compound & symmetry & case & functional & volume [Å3/atom] \\
\hline
LaCo₃Pd₂ & Cmmm, No. 65 & -1% [010] uniaxial strain & HISS & 18 \\
In2GaAlN4 & R3m & - & vdW-DF3-opt2 & 13 \\
MnPd3O6 & Cmmm & - & DFT-HSE06 & 11 \\
NbTiSi2 & Amm2 & - & PET-MAD-S 1.6 (machine-learned potential) & 15 \\
CdY₂ScN & P4/mmm, No. 123 & - & DFT-r2SCAN & 21 \\
ScAl₄As₅ & I4̄, No. 82 & - & SevenNet-l3i5 (machine-learned potential) & 25 \\
LaZnCu₄ & F4̄3m, No. 216 & - & DFT-PBEsol & 15 \\
Ga₅AlPBi₅ & P3m1, No. 156 & - & r2SCAN+SOC & 30 \\